HSE06-D3(BJ)//r²SCAN+rVV10 gives tris(methylcyclopentadienyl)yttrium adsorbed on a full inhibitor layer of aniline (bound by aniline + OH* → C6H6N* + H2O; 4.2 per nm²), less one molecule per cell, on a-HfO<sub>2</sub> with a surface OH coverage of 6.7 per nm² (simulation cell cross-section 1.19 nm²) (remark: not checked against measurements; one patch of a glass that a learned potential made) a molecular E<sub>ads</sub>, negative for exothermic adsorption of -1.02 eV.